a single Co adatom at an A step (with a square microfacet) of Al(111) was studied in RPBE (remark: the same calculation in r2SCAN+rVV10 missed its lab check on metal adatoms; the adatom is metastable, as it's lower once it enters or rearranges the surface), where its E_ads(step foot) relative to the gas-phase atom (negative = exothermic) equals -4.411 eV.
Within r²SCAN+rVV10, the etch step *IrF3 + *F → IrF4(g) (the Ir is an adatom, and takes F from the terrace) on Ir(111) with a terrace F coverage of 1.0 nm⁻² (1.02 nm² slab cell) (remark: not checked against measurements; the open-shell product is less sure) is found to have a reaction energy to the separated products of 3.26 eV, a ΔE_des of the gaseous product of 2.74 eV and a ΔE_des of the volatile product from its most stable adsorbed configuration located of 2.79 eV.
Within ωB97M-V//ωB97X-D3(BJ), the gas-phase dissociation PH(tBu)⁺ (rearranged) → PH + tBu⁺ (remark: not checked against measurements) is found to have a reaction energy for dissociation at 0 K of 2.55 eV.
Within HSE06 on r²SCAN geometries, an O atom (bonded to 2 In, 1 Ga and 1 Zn at 1.93 to 2.23 Å) in amorphous 2:1:1 indium-gallium-zinc oxide (sample 3, generated by quenching, no defect introduced) (remark: such values missed their lab check; a learned potential made the glass; the sign means little, as η is near 1) is found to have a C_Q (e²qQ/h) of ¹⁷O of -3.87 MHz.
La₂Zn₃Ge₆ [Cmcm, orthorhombic] (geometry optimized at the r²SCAN level, axis convention c < a < b) was studied in HSE06 + Boltzmann transport with a constant relaxation time (remark: the same calculation in r2SCAN missed its lab check on Hall coefficients for a constant mean free path; so anisotropic that a polycrystal's value can lie far from the mean), where its ordinary low-field Hall coefficient RH for B ∥ a at 295 K (negative for electrons) equals -14.1 ×10⁻¹⁰ m³/C, its ordinary Hall coefficient R0 at 295 K in a weak field parallel to b (negative for electron-like carriers) equals 13.3 ×10⁻¹⁰ m³/C, its ordinary part of the weak-field Hall coefficient at 295 K for H//c (RH < 0 if electron-like) equals -20.8 ×10⁻¹⁰ m³/C and its direction-averaged initial slope dρ_H/dB of the ordinary Hall resistivity at 295 K (negative if electron-like) equals -7.19 ×10⁻¹⁰ m³/C.
Within hybrid DFT (HSE06), a Si vacancy near the interface of SiO2 on 4H-SiC(11-20) (4H-SiC side of interface 2, depth 2.2 Å, site with 4 C neighbors) (remark: one site in one model; the defect moves or rebonds away from this site) is found to have a total spin moment in charge state +1 of 1 μB, a d(C–C), shortest across the vacancy in the +1 charge state of 1.56 Å and a maximum Hirshfeld spin moment on a single atom (C), charge state +1 of 0.49 μB.
Within r²SCAN+rVV10, a Se vacancy with added H near the interface of amorphous HfO2 on monolayer WSe2 (1.6 Å inside the WSe₂ monolayer, measured from interface 1) (remark: one site in one model; not checked against measurements) is found to have an energy released on binding a free H atom, with the defect in charge state 0 both before and after of 2.62 eV, an energy released on binding a free H atom, with the defect in charge state -1 both before and after of 2.71 eV, an energy released on binding a free H atom, with the defect in charge state -2 both before and after of 2.59 eV, a binding energy (positive if bound) relative to a free H atom (Fermi level at mid-gap of monolayer WSe2) of 2.62 eV and a binding energy (positive if bound) relative to a free H atom (Fermi level at the CBM of monolayer WSe2) of 2.71 eV.
A Hf atom occupying a Nb lattice site (Hf_Nb) in ferroelectric LiNbO₃ was studied in DFT (r2SCAN), where its Q_Bader(Hf), q = +3 equals 2.67 e and its Q_Bader(Hf), q = -1 equals 2.71 e.
(001)-oriented polar orthorhombic Hf₀.₅Zr₀.₅O₂ (space group Pca2_1) between short-circuited nitrogen-terminated WN(0001) electrodes (8 cation planes thick, ordered alloy, NiAs-type WN strained to fit the film, abrupt single-domain model, polarization counted from cubic fluorite, planes counted from the interface that the polarization points away from) was studied in r²SCAN+rVV10 (remark: not checked against measurements; the electrode is strained by up to 7.2%; the relaxation didn't fully converge; an electrode reconstructed), where its average cation Bader charge in cation layer 1 equals 2.64 e, its average cation Bader charge in cation layer 2 equals 2.66 e, its average cation Bader charge in cation layer 3 equals 2.66 e, its average cation Bader charge in cation layer 4 equals 2.66 e, its average cation Bader charge in cation layer 5 equals 2.67 e and its average cation Bader charge in cation layer 6 equals 2.67 e.
Within hybrid DFT (HSE06), V_O with 2 added H near the a-Al₂O₃/a-InGaZnO₄ interface (depth in a-InGaZnO₄ = 6.6 Å, relative to interface 2) (remark: one site in one model) is found to have a total spin moment in charge state +2 of 0.00 μB.
pyridine adsorbed on bare θ-TaN(0001), ending in Ta (adsorbed as the whole molecule, 1.12 per square nanometre) was studied in vdW-DF2 (remark: the same calculation in r2SCAN+rVV10 missed its lab check; the surface is metastable, as it has a lower form), where its adsorption energy E_ads (negative = exothermic) equals -1.29 eV.
Within scalar-relativistic r²SCAN, an isolated Cl⁰–La⁰ atom pair (putative electronic ground state) is found to have a ΔE from the lowest to the next-lowest electronic configuration found at R = 1.2 Å of 0.36 eV, a ΔE from the lowest to the next-lowest electronic configuration found at R = 1.3 Å of 0.45 eV, a ΔE from the lowest to the next-lowest electronic configuration found at R = 1.4 Å of 0.15 eV, a ΔE from the lowest to the next-lowest electronic configuration found at R = 1.5 Å of 0.51 eV, a ΔE from the lowest to the next-lowest electronic configuration found at R = 1.6 Å of 0.16 eV and a ΔE from the lowest to the next-lowest electronic configuration found at R = 2 Å of 0.11 eV.